GdScO3 (P21/m), (001) surface, 12.0 Å film | HSE12s | net spin moment 1.40 μB/atom
FePtNi (C2) | DFT-PBEsol | net spin moment 1.26 μB/atom
Pt$_2$Ni(100) slab (I4/mmm), 5.4 Å slab | DFT-PBEsol | net spin moment 0.44 μB/atom
SrMnSi (P4/nmm) | DFT-HSE06 | net spin moment 1.12 μB/atom
MnAu$_2$Sn$_6$ (Immm) | DFT-PBEsol | net spin moment 0.29 μB/atom
TaCrAlC (P-6m2) | DFT-HSE06 | net spin moment 0.54 μB/atom
Li3SbNi2O6 (C2/m), (010) surface, 4.5 Å film | r2SCAN+rVV10 | net spin moment 0.33 μB/atom
zircon-type PrCrO$_4$(100) slab, 10.8 Å slab | DFT-PBEsol | net spin moment 0.50 μB/atom